When an O atom (bonded to 2 Ga and 2 Zn; 3.09 Å from the defect) at an O vacancy holding one H (charge +1; as H on metal; the missing O was bonded to 2 In, 1 Ga and 1 Zn; nearest metals In at 2.0 Å, Zn at 2.2 Å, In at 2.8 Å, Ga at 3.3 Å and Ga at 3.5 Å) in amorphous InGaZnO4 (cooled at 270 K/ps) is calculated with r2SCAN meta-GGA (remark: not checked against measurements; a learned potential made the glass; includes a lasting rearrangement of the glass; without the cell's charged background, about 0.2 eV higher per unit of positive charge; with the core hole its sign may differ), the initial-state O 1s binding energy relative to the average for oxygen in the defect-free film is 0.48 eV and the O 1s binding energy shift in the initial-state approximation, relative to the same atom without the defect is -0.03 eV.